1. monoclinic (P21/c) Hf0.5Zr0.5O2 with Tb on 12.5% of the cation sites and compensating vacancies on 3.12% of the O sites, stress-free, one quasi-random Hf14Zr14Tb4O62 cell: DFT (PBEsol) (remark: not checked against measurements) min(apc, bpc, cpc) 5.163 angstrom, intermediate axis length of the pseudocubic unit cell 5.217 angstrom, max(apc, bpc, cpc) 5.314 angstrom
2. polar orthorhombic (Pca21) HfO2 with Ba on 3.12% of the cation sites and compensating vacancies on 1.56% of the O sites, clamped to the polar phase's (001) plane at +1% biaxial strain, in its own lowest orientation, one quasi-random Hf31BaO63 cell: r2SCAN+rVV10 (remark: not checked against measurements) min(apc, bpc, cpc) 5.001 angstrom, intermediate axis length of the pseudocubic unit cell 5.069 angstrom, max(apc, bpc, cpc) 5.305 angstrom
3. Mg-doped, O-deficient tetragonal ZrO2 (P42/nmc) with Mg on 3.12% of cation sites and compensating vacancies on 1.56% of O sites, clamped to the polar phase's (111) plane at -2% biaxial strain, in its own lowest orientation, one quasi-random Zr31MgO63 cell: DFT (r2SCAN) (remark: not checked against measurements) min(apc, bpc, cpc) 5.083 angstrom, intermediate axis length of the pseudocubic unit cell 5.085 angstrom, max(apc, bpc, cpc) 5.224 angstrom
4. ZrO2, tetragonal, S.G. P42/nmc, clamped to the polar phase's (011) plane at -2% biaxial strain, in its own lowest orientation: r2SCAN+rVV10 (remark: not checked against measurements) min(apc, bpc, cpc) 5.064 angstrom, intermediate axis length of the pseudocubic unit cell 5.064 angstrom, max(apc, bpc, cpc) 5.165 angstrom
5. dual cation-doped m-ZrO2 (P21/c) with Gd on 3.12% and Sc on 3.12% of cation sites and charge-compensating vacancies on 1.56% of O sites, stress-free, one quasi-random Zr30GdScO63 cell: DFT (LDA) (remark: not checked against measurements) min(apc, bpc, cpc) 5.101 angstrom, intermediate axis length of the pseudocubic unit cell 5.187 angstrom, max(apc, bpc, cpc) 5.241 angstrom
6. monoclinic ZrO2 of space group P21/c doped with Sc at a 3.12% cation-site fraction and F at a 1.56% anion-site fraction, stress-free, one quasi-random Zr31ScO63F cell: r2SCAN+rVV10 (remark: not checked against measurements) min(apc, bpc, cpc) 5.133 angstrom, intermediate axis length of the pseudocubic unit cell 5.223 angstrom, max(apc, bpc, cpc) 5.298 angstrom
7. Al:HfO2 in the antipolar Pbca phase, 18.8 cation% Al, with compensating V_O on 4.69% of O sites, stress-free, one quasi-random Hf26Al6O61 cell: DFT (LDA) (remark: not checked against measurements) min(apc, bpc, cpc) 4.956 angstrom, intermediate axis length of the pseudocubic unit cell 4.959 angstrom, max(apc, bpc, cpc) 5.088 angstrom
8. polar orthorhombic (Pca21) Hf0.5Zr0.5O2 with Ca on 3.12% of the cation sites and compensating vacancies on 1.56% of the O sites, clamped to the polar phase's (001) plane at -2% biaxial strain, in its own lowest orientation, one quasi-random Zr16Hf15CaO63 cell: r2SCAN+rVV10 (remark: not checked against measurements) min(apc, bpc, cpc) 4.944 angstrom, intermediate axis length of the pseudocubic unit cell 5.148 angstrom, max(apc, bpc, cpc) 5.276 angstrom
9. antipolar Pbca phase of ZrO2 with 6.25% of the cations replaced by Al, another 3.12% by Ce and 1.56% of the O atoms removed for charge compensation, stress-free, one quasi-random Zr29Al2CeO63 cell: DFT (PBEsol) (remark: not checked against measurements) min(apc, bpc, cpc) 5.028 angstrom, intermediate axis length of the pseudocubic unit cell 5.074 angstrom, max(apc, bpc, cpc) 5.223 angstrom
10. monoclinic (P21/c) Hf0.5Zr0.5O2 with Gd on 6.25% of the cation sites, Sc on 6.25% of the cation sites and compensating vacancies on 3.12% of the O sites, stress-free, one quasi-random Hf14Zr14Gd2Sc2O62 cell: DFT (r2SCAN) (remark: not checked against measurements) min(apc, bpc, cpc) 5.185 angstrom, intermediate axis length of the pseudocubic unit cell 5.201 angstrom, max(apc, bpc, cpc) 5.344 angstrom
11. gadolinium-doped HfO2, monoclinic P21/c polymorph, 6.25% cation-site substitution, 1.56% of O sites vacant as compensation, clamped to the polar phase's (001) plane at +1% biaxial strain, in its own lowest orientation, one quasi-random Hf30Gd2O63 cell: DFT (r2SCAN) (remark: not checked against measurements) min(apc, bpc, cpc) 5.100 angstrom, intermediate axis length of the pseudocubic unit cell 5.272 angstrom, max(apc, bpc, cpc) 5.320 angstrom
12. cerium-doped HfO2 in the polar Pca2_1 phase, Ce on 6.25% of cation sites, clamped to the polar phase's (111) plane at +2% biaxial strain, in its own lowest orientation, one quasi-random Hf30Ce2O64 cell: DFT (r2SCAN) (remark: not checked against measurements) min(apc, bpc, cpc) 5.104 angstrom, intermediate axis length of the pseudocubic unit cell 5.123 angstrom, max(apc, bpc, cpc) 5.316 angstrom
13. t-phase ZrO2 (space group P42/nmc) with 18.8 cation% Ge, stress-free, one quasi-random Zr26Ge6O64 cell: r2SCAN+rVV10 (remark: not checked against measurements) min(apc, bpc, cpc) 5.022 angstrom, intermediate axis length of the pseudocubic unit cell 5.023 angstrom, max(apc, bpc, cpc) 5.237 angstrom
14. tetragonal (P42/nmc) Hf0.5Zr0.5O2 with Al on 3.12% of the cation sites, Y on 3.12% of the cation sites and compensating vacancies on 1.56% of the O sites, stress-free, one quasi-random Hf15Zr15AlYO63 cell: DFT (PBEsol) (remark: not checked against measurements) min(apc, bpc, cpc) 5.066 angstrom, intermediate axis length of the pseudocubic unit cell 5.067 angstrom, max(apc, bpc, cpc) 5.167 angstrom
15. Al/F co-substituted tetragonal HfO2 of space group P42/nmc, with Al on 3.12% of cation sites and F on 1.56% of anion sites, stress-free, one quasi-random Hf31AlO63F cell: DFT (r2SCAN) (remark: not checked against measurements; the tetragonal cell is distorted, and is tetragonal only on average) min(apc, bpc, cpc) 5.061 angstrom, intermediate axis length of the pseudocubic unit cell 5.082 angstrom, max(apc, bpc, cpc) 5.215 angstrom
16. scandium-doped Hf0.5Zr0.5O2, monoclinic P21/c polymorph, 6.25% cation-site substitution, 1.56% of O sites vacant as compensation, clamped to the polar phase's (111) plane at 0% biaxial strain, in its own lowest orientation, one quasi-random Hf15Zr15Sc2O63 cell: r2SCAN+rVV10 (remark: not checked against measurements; the monoclinic phase is strongly distorted) min(apc, bpc, cpc) 5.071 angstrom, intermediate axis length of the pseudocubic unit cell 5.176 angstrom, max(apc, bpc, cpc) 5.378 angstrom
17. monoclinic P21/c Hf0.25Zr0.75O2 with uncompensated V_O on 4.69% of the O sites, stress-free, one quasi-random Zr24Hf8O61 cell: DFT (PBEsol) (remark: not checked against measurements) min(apc, bpc, cpc) 5.111 angstrom, intermediate axis length of the pseudocubic unit cell 5.206 angstrom, max(apc, bpc, cpc) 5.262 angstrom
18. Y/F co-substituted tetragonal HfO2 of space group P42/nmc, with Y on 12.5% of cation sites and F on 6.25% of anion sites, stress-free, one quasi-random Hf28Y4O60F4 cell: DFT (PBEsol) (remark: not checked against measurements; the tetragonal cell is distorted, and is tetragonal only on average) min(apc, bpc, cpc) 5.094 angstrom, intermediate axis length of the pseudocubic unit cell 5.098 angstrom, max(apc, bpc, cpc) 5.211 angstrom
19. Pbcn-phase HfO2 with Sn substituting 3.12% of the cations, stress-free, one quasi-random Hf31SnO64 cell: r2SCAN+rVV10 (remark: not checked against measurements) min(apc, bpc, cpc) 4.898 angstrom, intermediate axis length of the pseudocubic unit cell 5.203 angstrom, max(apc, bpc, cpc) 5.712 angstrom
20. tetragonal (P42/nmc) ZrO2 with In on 6.25% of the cation sites and compensating vacancies on 1.56% of the O sites, clamped to the polar phase's (001) plane at -2% biaxial strain, in its own lowest orientation, one quasi-random Zr30In2O63 cell: DFT (PBEsol) (remark: not checked against measurements) min(apc, bpc, cpc) 4.959 angstrom, intermediate axis length of the pseudocubic unit cell 5.114 angstrom, max(apc, bpc, cpc) 5.152 angstrom
21. monoclinic (P21/c) HfO2 with Sc on 6.25% of the cation sites and compensating vacancies on 1.56% of the O sites, clamped to the polar phase's (001) plane at +2% biaxial strain, in its own lowest orientation, one quasi-random Hf30Sc2O63 cell: r2SCAN+rVV10 (remark: not checked against measurements) min(apc, bpc, cpc) 5.117 angstrom, intermediate axis length of the pseudocubic unit cell 5.119 angstrom, max(apc, bpc, cpc) 5.329 angstrom
22. Be-doped, O-deficient tetragonal Hf0.5Zr0.5O2 (P42/nmc) with Be on 3.12% of cation sites and compensating vacancies on 1.56% of O sites, clamped to the polar phase's (001) plane at +2% biaxial strain, in its own lowest orientation, one quasi-random Zr16Hf15BeO63 cell: DFT (LDA) (remark: not checked against measurements; the tetragonal cell is distorted, and is tetragonal only on average) min(apc, bpc, cpc) 4.974 angstrom, intermediate axis length of the pseudocubic unit cell 5.095 angstrom, max(apc, bpc, cpc) 5.294 angstrom
23. Ge-doped m-ZrO2 (P21/c), 6.25 cat% Ge, clamped to the polar phase's (111) plane at 0% biaxial strain, in its own lowest orientation, one quasi-random Zr30Ge2O64 cell: r2SCAN+rVV10 (remark: not checked against measurements; the monoclinic phase is strongly distorted) min(apc, bpc, cpc) 5.075 angstrom, intermediate axis length of the pseudocubic unit cell 5.170 angstrom, max(apc, bpc, cpc) 5.396 angstrom
24. Y-doped, O-deficient tetragonal HfO2 (P42/nmc) with Y on 6.25% of cation sites and compensating vacancies on 1.56% of O sites, clamped to the polar phase's (111) plane at 0% biaxial strain, in its own lowest orientation, one quasi-random Hf30Y2O63 cell: DFT (r2SCAN) (remark: not checked against measurements; the tetragonal cell is distorted, and is tetragonal only on average) min(apc, bpc, cpc) 5.089 angstrom, intermediate axis length of the pseudocubic unit cell 5.093 angstrom, max(apc, bpc, cpc) 5.202 angstrom
25. Pbcn-phase HfO2 with Gd and Nb substituting 3.12% and 3.12% of the cations, respectively, stress-free, one quasi-random Hf30GdNbO64 cell: DFT (r2SCAN) (remark: not checked against measurements) min(apc, bpc, cpc) 4.918 angstrom, intermediate axis length of the pseudocubic unit cell 5.227 angstrom, max(apc, bpc, cpc) 5.744 angstrom
26. lanthanum-doped ZrO2, monoclinic P21/c polymorph, 6.25% cation-site substitution, 1.56% of O sites vacant as compensation, clamped to the polar phase's (001) plane at +3% biaxial strain, in its own lowest orientation, one quasi-random Zr30La2O63 cell: r2SCAN+rVV10 (remark: not checked against measurements) min(apc, bpc, cpc) 5.141 angstrom, intermediate axis length of the pseudocubic unit cell 5.239 angstrom, max(apc, bpc, cpc) 5.459 angstrom
27. m-phase ZrO2 (P21/c) containing lanthanum at 6.25% and tantalum at 6.25% of all cations, clamped to the polar phase's (001) plane at 0% biaxial strain, in its own lowest orientation, one quasi-random Zr28La2Ta2O64 cell: DFT (LDA) (remark: not checked against measurements) min(apc, bpc, cpc) 5.052 angstrom, intermediate axis length of the pseudocubic unit cell 5.230 angstrom, max(apc, bpc, cpc) 5.247 angstrom
28. t-phase ZrO2 (space group P42/nmc) with 6.25 cation% Ce, clamped to the polar phase's (111) plane at -1% biaxial strain, in its own lowest orientation, one quasi-random Zr30Ce2O64 cell: r2SCAN+rVV10 (remark: not checked against measurements) min(apc, bpc, cpc) 5.091 angstrom, intermediate axis length of the pseudocubic unit cell 5.096 angstrom, max(apc, bpc, cpc) 5.218 angstrom
29. tetragonal (P42/nmc) HfO2 with Al on 6.25% of the cation sites and compensating vacancies on 1.56% of the O sites, clamped to the polar phase's (001) plane at -3% biaxial strain, in its own lowest orientation, one quasi-random Hf30Al2O63 cell: DFT (LDA) (remark: not checked against measurements; the tetragonal cell is distorted, and is tetragonal only on average) min(apc, bpc, cpc) 4.810 angstrom, intermediate axis length of the pseudocubic unit cell 5.012 angstrom, max(apc, bpc, cpc) 5.178 angstrom
30. antipolar orthorhombic (Pbca) Hf0.5Zr0.5O2 with Te on 3.12% of the cation sites, stress-free, one quasi-random Zr16Hf15TeO64 cell: r2SCAN+rVV10 (remark: not checked against measurements) min(apc, bpc, cpc) 5.022 angstrom, intermediate axis length of the pseudocubic unit cell 5.076 angstrom, max(apc, bpc, cpc) 5.249 angstrom
31. monoclinic (P21/c) HfO2 with Zr on 25% of the cation sites, with the dopants filling adjacent cation planes in turn, normal to the polar phase's a axis, stress-free, Hf24Zr8O64 cell: hybrid DFT (HSE06) min(apc, bpc, cpc) 5.132 angstrom, intermediate axis length of the pseudocubic unit cell 5.180 angstrom, max(apc, bpc, cpc) 5.307 angstrom
32. m-phase ZrO2 (P21/c) containing lanthanum at 6.25% and tantalum at 6.25% of all cations, stress-free, one quasi-random Zr28La2Ta2O64 cell: r2SCAN+rVV10 (remark: not checked against measurements) min(apc, bpc, cpc) 5.154 angstrom, intermediate axis length of the pseudocubic unit cell 5.264 angstrom, max(apc, bpc, cpc) 5.295 angstrom